* CrNpF6 in C2/m: r²SCAN+U atomic volume 16.4 Å³/atom
* tetragonal ZnRhNiZr in I-4m2: DFT (r2SCAN) atomic volume 14.7 Å³/atom